Simulation summary

amorphous InGaZnO4 (cooled at 3 K/ps), Ga atom (bonded to 4 O; 2.64 Å from the defect) at interstitial H (charge -1; as H on metal; nearest metals Ga at 1.6 Å, Zn at 1.8 Å, Zn at 2.5 Å, Ga at 2.6 Å and Zn at 2.7 Å) | DFT-r2SCAN (remark: such values missed their lab check; a learned potential made the glass; usually not the lowest form at this charge) | ⁷¹Ga C_Q: 23.5 MHz | electric field gradient asymmetry parameter: 0.78